Relaxed structures from a DFT study of B on C's site at the C core of the 90° Shockley partial in SiC (F-43m)

They can include metastable forms and reference structures, such as a clean host or a free molecule. Learned potentials proposed many of the starting structures, and made any amorphous part.

The defect in the dipole's cell (BC287Si288, charge -1), relaxed in r2SCAN:
576
Lattice="15.0888 -15.1411 0.0158 16.9147 15.1411 -0.0209 0 0 12.3218" pbc="T T T"
Si 17.456 -12.285 0.012
C 12.054 -10.414 0.011
Si 13.834 -9.779 0.01
C 8.443 -7.877 0.017
C 13.823 -7.882 0.007
Si 15.608 -7.254 0.006
C 15.644 -5.363 0.006
C 20.924 -5.387 0.006
Si 22.699 -4.786 0.021
Si 6.6 -4.692 0.012
Si 17.433 -4.734 0.003
C 22.744 -2.916 0.021
C 27.839 -2.913 0.007
C 6.524 -2.801 0.006
C 12.194 -2.822 0.001
C 17.537 -2.845 0.001
Si 2.873 -2.194 0.012
Si 14.033 -2.197 0.003
C 2.618 -0.307 0.033
C 14.292 -0.314 0.004
Si 0.81 0.322 0.004
Si 6.051 0.362 0.017
C 16.278 2.212 -0.001
C 27.264 2.159 0.004
Si 18.082 2.842 -0.004
Si 29.036 2.825 -0.007
Si 12.824 2.899 0
C 18.154 4.734 0.002
C 23.548 4.691 0.028
C 12.868 4.763 0.005
Si 25.352 5.331 0.005
Si 14.63 5.379 0.003
Si 19.952 5.355 0.006
C 9.34 7.24 -0.003
C 14.636 7.255 0.006
C 19.967 7.255 0.003
Si 11.105 7.853 0.018
Si 16.4 7.89 0
Si 21.756 7.89 0.007
C 11.082 9.71 0.043
C 16.363 9.776 -0.004
C 21.731 9.793 -0.003
Si 12.822 10.363 0.005
Si 18.126 10.411 -0.007
C 18.031 12.3 -0.015
Si 14.463 12.915 -0.019
Si 24.526 -2.329 0.149
Si 10.913 0.501 0.138
Si 23.553 2.756 0.062
B 25.135 -0.48 0.648
Si 8.813 0.506 1.166
C 9.41 -2.73 1.449
C 26.694 -0.479 1.386
C 13.052 -12.935 1.547
C 14.738 -10.405 1.549
C 20.031 -10.367 1.53
Si 16.505 -9.771 1.547
C 11.13 -7.884 1.547
C 16.491 -7.884 1.546
C 21.776 -7.883 1.538
Si 12.929 -7.253 1.548
Si 18.262 -7.25 1.544
Si 23.548 -7.291 1.55
C 12.966 -5.351 1.548
C 18.291 -5.37 1.544
C 7.55 -5.293 1.548
Si 20.068 -4.752 1.545
Si 9.367 -4.659 1.508
Si 14.772 -4.729 1.547
C 20.146 -2.87 1.541
C 14.878 -2.836 1.548
Si 21.926 -2.268 1.548
Si 11.338 -2.15 1.527
Si 16.697 -2.204 1.54
C 22.139 -0.379 1.508
C 16.933 -0.318 1.527
Si 18.762 0.31 1.5
Si 30.173 0.309 1.512
C 3.261 2.23 1.534
C 13.647 2.219 1.541
C 18.96 2.199 1.529
C 8.449 2.319 1.466
Si 20.8 2.803 1.535
Si 4.982 2.905 1.517
Si 10.2 2.947 1.525
Si 15.426 2.85 1.541
C 15.496 4.737 1.542
C 20.847 4.711 1.544
C 26.244 4.669 1.541
C 10.22 4.794 1.538
Si 6.697 5.403 1.508
Si 11.99 5.381 1.544
Si 17.276 5.369 1.541
C 17.291 7.26 1.541
C 22.667 7.258 1.55
Si 13.747 7.876 1.547
Si 19.071 7.893 1.541
C 13.714 9.75 1.547
C 19.041 9.789 1.536
Si 15.46 10.399 1.536
Si 20.82 10.433 1.536
C 15.37 12.283 1.524
Si 17.107 12.932 1.524
C 16.892 14.823 1.519
Si 14.811 -12.297 1.55
Si 11.129 -9.805 1.552
Si 7.545 -7.229 1.559
C 23.543 -5.447 1.558
Si 25.296 -4.836 1.625
C 3.825 -2.811 1.556
Si 26.964 -2.311 1.562
Si 5.609 -2.142 1.569
C 5.338 -0.255 1.614
C 11.756 -0.299 1.589
Si 3.481 0.344 1.564
Si 13.5 0.329 1.559
Si 26.261 2.717 1.555
Si 22.656 5.331 1.568
C 11.99 7.241 1.556
C 25.271 -3.009 1.72
C 24.374 2.138 1.667
Si 23.898 0.228 1.914
C 9.092 -0.276 2.893
Si 8.6 -2.102 3.022
C 29.308 -0.333 3.03
Si 21.326 0.269 3.03
Si 27.438 0.26 2.967
Si 7.578 2.949 3.015
C 7.58 4.802 3.042
C 15.716 -12.925 3.089
Si 17.464 -12.286 3.093
C 12.052 -10.419 3.089
C 17.396 -10.401 3.087
Si 13.833 -9.782 3.088
Si 19.15 -9.759 3.081
C 8.442 -7.879 3.097
C 13.824 -7.885 3.087
C 19.133 -7.887 3.083
Si 15.608 -7.256 3.085
Si 20.897 -7.271 3.08
Si 10.236 -7.23 3.084
C 15.645 -5.366 3.085
C 20.905 -5.415 3.085
C 10.257 -5.3 3.071
Si 22.673 -4.838 3.089
Si 12.08 -4.703 3.087
Si 17.432 -4.735 3.083
Si 6.652 -4.635 3.094
C 22.674 -3.013 3.088
C 27.855 -2.909 3.106
C 12.164 -2.804 3.096
C 17.532 -2.848 3.082
C 6.646 -2.666 3.092
Si 2.866 -2.196 3.089
Si 14.024 -2.191 3.091
Si 19.324 -2.223 3.078
C 2.626 -0.305 3.088
C 14.294 -0.308 3.112
C 19.531 -0.335 3.064
Si 0.824 0.323 3.071
Si 10.864 0.347 3.092
Si 16.103 0.323 3.086
C 11.015 2.237 3.06
C 16.284 2.212 3.079
C 21.653 2.162 3.102
C 27.25 2.166 3.07
C 5.823 2.352 3.068
Si 18.088 2.841 3.074
Si 29.031 2.819 3.062
Si 12.79 2.855 3.076
C 12.847 4.734 3.083
C 18.159 4.736 3.079
C 23.541 4.695 3.135
Si 25.351 5.329 3.087
Si 9.343 5.4 3.074
Si 14.619 5.364 3.082
Si 19.958 5.359 3.083
C 14.63 7.244 3.085
C 9.339 7.251 3.082
C 19.977 7.267 3.08
Si 11.11 7.846 3.103
Si 16.396 7.884 3.081
Si 21.771 7.908 3.085
C 11.095 9.692 3.13
C 16.36 9.771 3.076
C 21.762 9.833 3.076
Si 12.828 10.36 3.096
Si 18.123 10.408 3.074
C 18.027 12.297 3.065
Si 14.467 12.918 3.06
Si 6.014 0.502 3.215
Si 23.532 2.766 3.186
Si 24.356 -2.33 3.253
C 23.805 -0.505 3.776
Si 8.106 0.512 4.25
C 22.278 -0.499 4.427
C 26.737 -0.378 4.548
C 8.438 2.321 4.55
C 13.043 -12.936 4.625
Si 14.809 -12.3 4.629
C 14.736 -10.408 4.629
C 20.03 -10.362 4.63
Si 11.149 -9.78 4.629
Si 16.504 -9.773 4.627
C 11.14 -7.87 4.624
C 16.489 -7.887 4.626
C 21.779 -7.879 4.621
Si 18.259 -7.254 4.623
Si 23.549 -7.28 4.636
Si 7.543 -7.229 4.637
Si 12.935 -7.248 4.625
C 12.971 -5.351 4.622
C 18.287 -5.376 4.624
C 23.545 -5.427 4.643
C 7.549 -5.297 4.633
Si 20.061 -4.766 4.623
Si 9.364 -4.662 4.623
Si 14.775 -4.729 4.624
C 20.131 -2.894 4.623
C 3.808 -2.829 4.624
C 14.883 -2.841 4.625
C 9.402 -2.733 4.62
Si 21.903 -2.327 4.612
Si 26.961 -2.271 4.628
Si 16.696 -2.204 4.622
Si 5.575 -2.143 4.629
C 16.931 -0.318 4.624
Si 3.42 0.336 4.647
Si 13.435 0.34 4.648
Si 18.733 0.315 4.607
Si 30.166 0.31 4.576
C 3.255 2.23 4.622
C 13.636 2.22 4.621
C 18.945 2.206 4.62
Si 15.423 2.847 4.618
Si 20.774 2.822 4.623
Si 26.342 2.807 4.636
Si 4.979 2.911 4.62
Si 10.194 2.902 4.598
C 15.493 4.734 4.621
C 20.837 4.725 4.629
C 26.28 4.715 4.623
C 10.216 4.766 4.609
Si 6.7 5.402 4.593
Si 11.985 5.369 4.626
Si 17.275 5.366 4.619
C 11.989 7.232 4.638
C 17.29 7.256 4.62
C 22.662 7.267 4.633
Si 13.749 7.867 4.627
Si 19.07 7.888 4.62
C 13.719 9.738 4.629
C 19.037 9.782 4.614
Si 15.463 10.397 4.617
Si 20.814 10.425 4.614
C 15.375 12.285 4.605
Si 17.112 12.933 4.604
C 16.901 14.825 4.59
Si 25.303 -4.821 4.678
C 25.277 -2.97 4.732
Si 11.295 -2.153 4.652
C 5.165 -0.281 4.682
C 11.574 -0.269 4.695
C 24.559 2.15 4.742
Si 22.646 5.348 4.651
Si 24.987 0.262 4.959
C 7.826 -0.283 5.961
Si 8.319 -2.136 6.093
C 19.621 -0.337 6.107
C 29.365 -0.339 6.128
Si 21.499 0.259 6.052
Si 27.566 0.261 6.082
C 21.686 2.161 6.14
C 5.875 2.258 6.145
Si 7.588 2.935 6.102
C 7.579 4.79 6.128
Si 9.345 5.388 6.147
C 18.034 12.299 6.148
Si 14.471 12.908 6.144
C 15.712 -12.925 6.172
Si 17.459 -12.284 6.173
C 12.055 -10.413 6.172
C 17.396 -10.396 6.169
Si 13.836 -9.778 6.171
Si 19.149 -9.741 6.163
C 8.442 -7.877 6.178
C 13.823 -7.882 6.168
C 19.138 -7.869 6.164
Si 15.608 -7.254 6.167
Si 20.908 -7.252 6.161
Si 10.24 -7.239 6.165
C 15.644 -5.363 6.167
C 20.928 -5.381 6.166
C 10.271 -5.326 6.151
Si 22.703 -4.783 6.182
Si 6.6 -4.692 6.172
Si 12.09 -4.714 6.163
Si 17.432 -4.733 6.164
C 22.754 -2.9 6.183
C 27.847 -2.917 6.168
C 6.525 -2.801 6.167
C 12.194 -2.823 6.162
C 17.535 -2.845 6.163
Si 2.875 -2.194 6.173
Si 14.032 -2.197 6.164
Si 19.335 -2.22 6.154
C 2.621 -0.306 6.195
C 14.29 -0.314 6.166
Si 0.816 0.323 6.167
Si 16.089 0.323 6.155
Si 6.051 0.363 6.178
C 16.276 2.212 6.16
C 27.27 2.159 6.167
C 11.071 2.345 6.154
Si 18.079 2.844 6.157
Si 23.545 2.758 6.225
Si 29.044 2.829 6.155
Si 12.825 2.897 6.161
C 18.152 4.735 6.163
C 23.547 4.689 6.19
C 12.869 4.761 6.166
Si 25.351 5.332 6.165
Si 14.631 5.377 6.164
Si 19.95 5.357 6.167
C 9.341 7.242 6.157
C 14.638 7.253 6.167
C 19.966 7.257 6.164
Si 11.106 7.853 6.178
Si 16.401 7.888 6.161
Si 21.755 7.893 6.168
C 11.083 9.714 6.204
C 16.365 9.774 6.158
C 21.73 9.795 6.158
Si 12.828 10.357 6.165
Si 18.128 10.41 6.155
Si 24.526 -2.32 6.324
Si 10.913 0.501 6.299
C 25.06 -0.496 6.77
Si 8.813 0.506 7.327
C 26.594 -0.493 7.48
C 9.41 -2.73 7.61
C 22.164 -0.38 7.647
C 8.449 2.319 7.627
C 13.055 -12.934 7.708
Si 14.814 -12.295 7.712
C 14.739 -10.404 7.71
C 20.032 -10.366 7.691
Si 11.13 -9.804 7.713
Si 16.506 -9.771 7.708
C 11.13 -7.884 7.708
C 16.492 -7.883 7.706
C 21.777 -7.882 7.698
Si 12.929 -7.253 7.709
Si 23.548 -7.292 7.71
Si 7.544 -7.228 7.72
Si 18.263 -7.249 7.705
C 12.966 -5.351 7.709
C 18.292 -5.368 7.704
C 23.543 -5.446 7.718
C 7.55 -5.293 7.709
Si 20.069 -4.752 7.706
Si 9.367 -4.659 7.67
Si 14.772 -4.729 7.708
C 20.148 -2.869 7.7
C 3.826 -2.81 7.718
C 14.877 -2.836 7.71
Si 21.926 -2.27 7.714
Si 26.966 -2.329 7.716
Si 11.338 -2.15 7.688
Si 16.695 -2.203 7.702
Si 5.61 -2.142 7.73
C 16.931 -0.317 7.69
Si 3.483 0.345 7.726
Si 13.499 0.328 7.721
Si 18.757 0.312 7.663
Si 30.176 0.312 7.673
C 3.262 2.23 7.695
C 13.647 2.219 7.703
C 18.958 2.201 7.691
Si 26.268 2.725 7.713
Si 20.796 2.806 7.696
Si 4.983 2.905 7.678
Si 10.2 2.947 7.685
Si 15.425 2.85 7.703
C 15.495 4.737 7.704
C 20.845 4.713 7.704
C 26.243 4.67 7.7
C 10.22 4.794 7.699
Si 22.653 5.335 7.727
Si 6.698 5.403 7.668
Si 11.991 5.38 7.704
Si 17.275 5.369 7.703
C 11.991 7.239 7.714
C 17.291 7.26 7.703
C 22.666 7.26 7.709
Si 13.748 7.873 7.707
Si 19.071 7.893 7.703
C 13.715 9.748 7.708
C 19.042 9.789 7.698
Si 15.462 10.396 7.697
Si 20.82 10.434 7.697
C 15.373 12.28 7.685
Si 17.109 12.931 7.685
C 16.893 14.822 7.679
Si 25.294 -4.838 7.782
C 5.339 -0.255 7.775
C 11.755 -0.299 7.751
C 24.381 2.113 7.812
C 25.264 -2.997 7.867
Si 23.916 0.232 8.03
C 9.091 -0.275 9.054
Si 27.406 0.262 9.128
C 12.051 -10.42 9.25
C 17.396 -10.401 9.248
Si 13.833 -9.782 9.249
Si 19.15 -9.759 9.242
C 13.824 -7.885 9.247
C 19.132 -7.888 9.244
Si 15.608 -7.256 9.246
Si 20.897 -7.273 9.241
Si 10.236 -7.229 9.246
C 15.646 -5.365 9.246
C 20.904 -5.417 9.245
C 10.257 -5.299 9.232
Si 12.081 -4.703 9.248
Si 17.433 -4.734 9.244
C 22.676 -3.019 9.247
C 17.534 -2.847 9.242
Si 19.327 -2.222 9.239
Si 8.6 -2.102 9.183
C 2.627 -0.305 9.248
C 19.544 -0.334 9.218
C 29.288 -0.335 9.17
Si 0.825 0.323 9.232
Si 16.103 0.324 9.249
Si 21.344 0.268 9.182
C 11.014 2.237 9.221
C 16.284 2.212 9.24
C 27.246 2.165 9.223
C 5.823 2.352 9.23
Si 18.088 2.841 9.236
Si 29.031 2.818 9.221
Si 7.578 2.948 9.176
Si 12.79 2.855 9.238
C 12.847 4.734 9.244
C 18.159 4.736 9.241
C 7.58 4.801 9.203
Si 25.352 5.331 9.248
Si 9.343 5.399 9.234
Si 14.619 5.364 9.244
Si 19.958 5.359 9.245
C 9.339 7.25 9.242
C 14.629 7.244 9.246
C 19.977 7.267 9.242
Si 16.396 7.884 9.242
Si 21.771 7.909 9.246
C 16.36 9.771 9.238
C 21.762 9.833 9.237
Si 18.123 10.408 9.235
C 18.027 12.297 9.226
Si 14.463 12.917 9.217
C 15.717 -12.925 9.25
Si 17.464 -12.285 9.254
C 8.442 -7.878 9.257
Si 22.672 -4.844 9.252
Si 6.652 -4.635 9.255
C 27.849 -2.906 9.262
C 12.164 -2.804 9.258
C 6.646 -2.666 9.253
Si 2.866 -2.196 9.25
Si 14.024 -2.19 9.252
C 14.294 -0.307 9.274
Si 10.864 0.347 9.253
C 21.658 2.16 9.256
Si 23.538 2.77 9.342
C 23.542 4.695 9.284
Si 11.11 7.844 9.259
C 11.094 9.689 9.282
Si 12.826 10.359 9.254
Si 24.361 -2.346 9.424
Si 6.015 0.502 9.377
C 23.847 -0.506 9.87
Si 8.106 0.512 10.412
C 22.307 -0.503 10.564
C 26.744 -0.383 10.7
Si 30.155 0.309 10.732
C 8.438 2.321 10.711
C 16.895 14.826 10.743
C 13.039 -12.936 10.782
Si 14.806 -12.301 10.789
C 14.735 -10.409 10.79
C 20.029 -10.364 10.791
Si 11.148 -9.78 10.791
Si 16.503 -9.774 10.789
C 11.141 -7.87 10.784
C 16.488 -7.887 10.787
C 21.777 -7.883 10.782
Si 18.259 -7.254 10.784
Si 23.547 -7.284 10.798
Si 7.544 -7.23 10.799
Si 12.935 -7.248 10.786
C 12.972 -5.35 10.783
C 18.287 -5.376 10.785
C 23.542 -5.435 10.804
C 7.549 -5.297 10.794
Si 20.062 -4.766 10.785
Si 25.302 -4.834 10.835
Si 9.364 -4.661 10.785
Si 14.776 -4.729 10.785
C 20.135 -2.893 10.781
C 3.808 -2.83 10.785
C 14.885 -2.84 10.785
C 9.402 -2.732 10.781
Si 21.912 -2.33 10.774
Si 26.946 -2.269 10.793
Si 11.295 -2.153 10.813
Si 16.699 -2.204 10.783
Si 5.575 -2.143 10.79
C 5.164 -0.281 10.843
C 16.937 -0.318 10.783
Si 3.419 0.336 10.808
Si 13.435 0.34 10.809
Si 18.744 0.314 10.766
C 3.254 2.229 10.783
C 13.636 2.221 10.782
C 18.949 2.206 10.779
Si 15.423 2.847 10.779
Si 20.78 2.818 10.784
Si 26.333 2.806 10.795
Si 4.978 2.91 10.781
Si 10.194 2.902 10.759
C 15.493 4.735 10.783
C 20.84 4.722 10.789
C 26.281 4.718 10.782
C 10.216 4.766 10.77
Si 22.649 5.344 10.81
Si 6.699 5.4 10.754
Si 11.984 5.37 10.787
Si 17.275 5.366 10.781
C 11.988 7.233 10.798
C 17.289 7.256 10.782
C 22.664 7.265 10.791
Si 13.747 7.87 10.788
Si 19.07 7.888 10.782
C 13.716 9.742 10.789
C 19.037 9.782 10.775
Si 15.46 10.399 10.777
Si 20.814 10.424 10.775
C 15.37 12.287 10.764
Si 17.108 12.933 10.763
C 25.277 -3.004 10.876
C 11.574 -0.268 10.856
C 24.551 2.173 10.874
Si 24.974 0.274 11.116
C 7.826 -0.283 12.122
Si 21.523 0.258 12.217
C 15.709 -12.926 12.332
C 17.394 -10.398 12.329
Si 19.147 -9.743 12.324
C 19.136 -7.871 12.325
Si 20.905 -7.255 12.323
Si 10.241 -7.239 12.326
C 10.272 -5.325 12.312
Si 12.09 -4.714 12.324
Si 19.339 -2.22 12.314
Si 8.319 -2.136 12.255
C 19.632 -0.339 12.264
C 29.371 -0.334 12.281
Si 16.093 0.323 12.314
Si 27.553 0.255 12.257
C 21.693 2.159 12.299
C 5.874 2.257 12.306
C 11.071 2.346 12.315
Si 7.588 2.935 12.263
C 7.579 4.789 12.289
Si 9.345 5.388 12.309
